Computed values

Compound; Symmetry; Case; Method; Remark; Result
the reaction Ir(CH2CHCHCH2)(Cp)* + O* → Ir(Cp)* + CH2CHCHCH2O* on Ir(211) precovered with 7.7 O per nm²; -; 1.82 nm² cell; harmonic transition-state theory on r2SCAN+rVV10//rev-vdW-DF2; "the same calculation in rev-vdW-DF2 missed its lab check on clean surfaces' barriers; the barrier may be too high, as the path starts above the reactants' lowest state; the barrier may be too low, as DFT didn't follow the whole path; DFT didn't follow the whole path; may be too fast, as any rise to the separated fragments isn't counted"; "log10 k_fwd (s⁻¹ per site, unit coverages) at 200 °C -7.8; log10 k_fwd (s⁻¹ per site, unit coverages) at 300 °C -4.0; log10 k_fwd (s⁻¹ per site, unit coverages) at 400 °C -1.3"
gas-phase reaction of Rh(hfac)(CO) with HCl to give RhH(hfac)Cl(CO); -; hfac: hexafluoroacetylacetonate; r2SCAN-D4//ωB97X-D3(BJ); the same calculation in ωB97M-V missed its lab check on activation energies; H(TS) − ΣH(isolated starting reactants) at 298 K for step 1 of 2 on the singlet path -88.9 kJ/mol
hexagonal WC; P-6m2; vacancy-assisted Os migration, W-site substitutional–vacancy pair, vacancy also on the W site; RPBE on r2SCAN geometries; the same calculation in r2SCAN missed its lab check; activation energy for diffusion with a frozen-in vacancy concentration 3.79 eV
h-BN; P63/mmc; Si–H defect pair (Si_B–H_i), at the measured lattice, charge 0, atom: N with 2 B at 1.43 Å and 1 Si at 1.68 Å, 1.7 Å from the defect; PBEsol ΔSCF on r2SCAN geometries; such values missed their lab check; N 1s core-level shift (CLS) referenced to the ideal bulk crystal -0.35 eV